Computed values

Compound, Space group, Theory, Result
monoclinic GdCrVO6, #9, DFT-HSE06, largest sphere-integrated Gd moment magnitude 6.87 Bohr magnetons; largest sphere-integrated Cr moment magnitude 1.62 Bohr magnetons
hexagonal GdRhIn, #189, DFT-r2SCAN, ρλ along the worst axis 34.6 ×10⁻¹⁶ Ω m²
cubic Co2ZrAl, #225, DFT-r2SCAN, occupation n_3d per Co atom 7.8; occupied Co 3d band center relative to the Fermi level -2.23 eV; occupation n_4d per Zr atom 3.3; occupied Zr 4d band center relative to the Fermi level -2.75 eV; occupation n_3p per Al atom 2.5; occupied Al 3p band center relative to the Fermi level -3.22 eV
rhombohedral Ca3TeO6, #148, DFT-r2SCAN, K_0 112 GPa
monoclinic KFe(SO4)2, #12, r²SCAN+U, density of states effective mass for electrons 26 m₀; electron effective density of states (Nc) at 300 K 3.2e+21 per cm³; ΔE to next CB (same spin) 0.04 eV; hole effective mass m_h* 5.9 m₀; density of states effective mass of holes 6.5 m₀; effective DOS N_v (T = 300 K) 4.2e+20 per cm³
tetragonal Co2NiPt, #123, DFT-r2SCAN, slope of ln(magnetic moment) vs. ln(volume) 0.48; inverse volume compressibility 224 GPa
KBiMgS3, P21/m, r²SCAN+rVV10, NN Mg–S separation 2.43 Å; NN Bi–S separation 2.59 Å; NN K–S separation 3.20 Å
tetragonal Rb4PdSbCl12, #123, r²SCAN+rVV10, mean Bader atomic volume of rubidium 26.8 Å³; mean Bader atomic volume of palladium 12.7 Å³; mean Bader atomic volume of antimony 14.4 Å³; mean Bader atomic volume of chlorine 29.4 Å³